| crystal | space group | case | functional | remark | result |
|---|---|---|---|---|---|
| Ba2Si3O8 | P21/c | As on Si's site, site 4e at 0.15 0.18 0.39 | r2SCAN with HSE06 band edges | - | (−/+) level relative to the valence band maximum 3.59 eV; (−/+) level's depth below the conduction band minimum 2.71 eV |
| InRbCs<sub>2</sub>P<sub>2</sub> | Ibam, orthorhombic | substitutional Mg impurity at the In site | HSE06 hybrid DFT | further charges may be stable | (−/0) level relative to the valence band maximum 0.34 eV; (−/0) level's depth below the conduction band minimum 1.21 eV |